{"formula": "PtNiGeSi", "sg": "Pm", "case": "+1.5% uniaxial strain along [010], other dimensions held", "xc": "DFT (LDA)", "electronic density of states near the Fermi level (within about 0.2 eV) [states/eV per atom]": 0.329}